First-principles data

We ran PBE0-D3(BJ) on the gas-phase reaction ZrCl → Zr + Cl (remark: spin-orbit coupling is treated only roughly; a ground state's spin is unsure) and found that its reactant Zr-Cl distance to the leaving group is 2.345 Å, its Σ(Wiberg-Mayer bond orders) to the leaving ligand is 1.06, its inverse compliance constant of the breaking bond is 207 N/m, its Bader charge of the leaving ligand in the reactant is -0.69 e and its unrelaxed electronic dissociation energy is 491 kJ/mol. We ran PBE0-D3(BJ) on the gas-phase reaction ZrCl2(NH2)2 → ZrCl(NH2)2 + Cl and found that its reactant Zr-Cl distance to the leaving group is 2.363 Å, its Σ(Wiberg-Mayer bond orders) to the leaving ligand is 0.94, its inverse compliance constant of the breaking bond is 214 N/m, its Bader charge of the leaving ligand in the reactant is -0.67 e and its unrelaxed electronic dissociation energy is 525 kJ/mol. When the gas-phase reaction ZrCl3(NH2) → ZrCl2(NH2) + Cl is calculated with PBE0-D3(BJ), the reactant Zr-Cl distance to the leaving group is 2.344 Å, the Σ(Wiberg-Mayer bond orders) to the leaving ligand is 0.97, the inverse compliance constant of the breaking bond is 229 N/m, the Bader charge of the leaving ligand in the reactant is -0.64 e and the unrelaxed electronic dissociation energy is 509 kJ/mol. We ran PBE0-D3(BJ) on the gas-phase reaction ZrF2Cl2 → ZrF2Cl + Cl and found that its reactant Zr-Cl distance to the leaving group is 2.332 Å, its Σ(Wiberg-Mayer bond orders) to the leaving ligand is 1.01, its inverse compliance constant of the breaking bond is 244 N/m, its Bader charge of the leaving ligand in the reactant is -0.62 e and its unrelaxed electronic dissociation energy is 512 kJ/mol. When the gas-phase reaction ZrCl(NH2)3 → Zr(NH2)3 + Cl is calculated with PBE0-D3(BJ), the reactant Zr-Cl distance to the leaving group is 2.391 Å, the Σ(Wiberg-Mayer bond orders) to the leaving ligand is 0.86, the inverse compliance constant of the breaking bond is 196 N/m, the Bader charge of the leaving ligand in the reactant is -0.71 e and the unrelaxed electronic dissociation energy is 540 kJ/mol.